Zn2GeAsTe2I (space group Pm), temperature: 300 by Boltzmann equation in PET-MAD, on a structure that the potential relaxed and DFT didn't -> wave-like tunneling fraction of κ<sub>L</sub> at 300 K from the Boltzmann transport equation with a machine learning potential 0.91 %, τ<sub>4ph</sub>⁻¹/τ<sub>tot</sub>⁻¹ for heat-carrying phonons at T = 300 K (machine-learned potential, Boltzmann equation) 12.8 %, phonon MFP at 50% of cumulative κ<sub>L</sub> at 300 K from the Boltzmann transport equation with an MLIP 38.1 nm, lattice thermal conductivity along the a axis at 300 K from the Boltzmann transport equation with a machine learning interatomic potential 3.40 W m-1 K-1, κ<sub>L</sub> along b at 300 K (BTE, MLIP) 5.92 W m-1 K-1, c-axis lattice thermal conductivity at 300 K from the Boltzmann transport equation with a machine-learned potential 3.48 W m-1 K-1
Zn2SnON2 (space group I-4m2) by r2SCAN -> theoretical density 6.30 g/cc, decomposition energy ΔE<sub>d</sub> (compound minus competing phases) 15 meV per atom, cohesive energy (E<sub>coh</sub>) 3.69 eV/atom
HgGa<sub>2</sub>Si<sub>6</sub>Se<sub>2</sub> (space group P-3m1) by r2SCAN+rVV10 -> formation enthalpy -0.2 eV/atom
ScTi(BO<sub>3</sub>)<sub>2</sub> (space group P2/c) by HSE06 -> V/N 10 A^3/atom
Y<sub>3</sub>Ni<sub>2</sub>B<sub>6</sub> (space group Immm) by linear response in PBEsol -> electron-phonon coupling constant 0.38
4H-ZnS, temperature: 300 by HSE06 -> lattice thermal conductivity (LTC) along the highest-LTC direction, HSE06-BTE, 300 K 30.91 W m-1 K-1, orientation-averaged phonon thermal conductivity at 300 K excluding phonon-isotope scattering (BTE with the HSE06 hybrid functional) 32.85 W m-1 K-1, proportion of heat-carrying phonon scattering due to 4-phonon interactions at 300 K (Peierls-Boltzmann equation, HSE06 hybrid functional) 16.7 %, Λ<sub>50</sub> at 300 K (phonon BTE, HSE06) 348.4 nm, lattice thermal conductivity κ<sub>a</sub> at 300 K (Boltzmann transport, HSE06 hybrid functional) 30.91 W m-1 K-1, b-axis lattice thermal conductivity at 300 K (HSE06, phonon BTE) 30.91 W m-1 K-1; vs expt.: ZnS (wurtzite, P63mc): thermal conductivity 27 W/(m K) (in the basal plane)
BeS (space group P6<sub>3</sub>mc), temperature: 300 by Boltzmann equation in the hybrid HSE06 -> HSE06 lattice thermal conductivity κ<sub>lat</sub> at 300 K, averaged over x, y and z 124.0 W m-1 K-1, HSE06 Boltzmann-transport lattice thermal conductivity κ<sub>l</sub> along the poorest-conducting direction at 300 K 106.72 W m-1 K-1, lattice thermal conductivity anisotropy ratio κ<sub>max</sub>/κ<sub>min</sub> at 300 K (BTE, HSE06) 1.24, HSE06 mean relative line width of the phonon modes at 300 K from the Peierls-Boltzmann equation 0.31 %, coherence fraction κ<sub>C</sub>/κ<sub>L</sub> at 300 K (HSE06, BTE) 0.14 %
SnTa<sub>2</sub>MoS<sub>6</sub> (space group P6<sub>3</sub>22) by PBEsol, of the electrons alone, at long wavelengths -> real part of the refractive index 3.738, double refraction 0.522
Mo<sub>6</sub>RuGe (space group Pm-3) by r2SCAN -> theoretical density 10.26 g/cc, decomposition energy ΔE<sub>d</sub> (compound minus competing phases) 57 meV per atom, cohesive energy (E<sub>coh</sub>) 5.52 eV/atom, density of states at the Fermi level 1.00 per eV per atom
LaO(O2) (space group C2/m) by HSE06 -> computed energy band gap 1.5 eV
LiNi<sub>2</sub>O<sub>4</sub> spinel by r2SCAN, from the Fermi surface -> ⟨ω<sub>p</sub>⟩ 1.97 eV
Fe<sub>4</sub>As<sub>2</sub>O<sub>9</sub> (space group Pbam), temperature: 300 by Boltzmann equation in PET-OMat, on a structure that the potential relaxed and DFT didn't -> average κ<sub>L</sub> at 300 K (MLIP, BTE) 4.91 W m-1 K-1, Boltzmann-transport lattice thermal conductivity κ<sub>l</sub> along the poorest-conducting direction at 300 K from a machine-learned force field 3.93 W m-1 K-1, isotopically pure mean κ<sub>L</sub> at 300 K (MLIP, BTE) 4.91 W m-1 K-1, phonon ⟨Γ/ω⟩ at 300 K (MLIP, BTE) 2.10 %, wave-like tunneling fraction of κ<sub>L</sub> at 300 K from the Boltzmann transport equation with a machine learning potential 11.00 %, τ<sub>4ph</sub>⁻¹/τ<sub>tot</sub>⁻¹ for heat-carrying phonons at T = 300 K (machine-learned potential, Boltzmann equation) 6.0 %
ZnGeTeO<sub>6</sub> (space group P4<sub>2</sub>nm) by r2SCAN for the defects, against the other code's G0W0 band edges -> p-type limit of E<sub>F</sub> − E<sub>V</sub>(G0W0) 2.11 eV, n-type dopability limit E<sub>C</sub> − E<sub>F</sub> (E<sub>C</sub> from one-shot GW) -0.13 eV
SnGe2Te3 (space group P3m1) by HSE06 -> computed energy band gap 0.6 eV
Li<sub>4</sub>Al<sub>3</sub>Ge<sub>3</sub>Nb<sub>5</sub>O<sub>25</sub> (space group P1) by HSE06 -> computed energy band gap 3.3 eV
Te3Se (space group C2/m) by r2SCAN+rVV10 -> plasma frequency along the a axis 7.09 eV, ω<sub>p</sub> (E ∥ b) 10.10 eV, ħω_p,c 8.18 eV, maximum plasma frequency over all directions 10.22 eV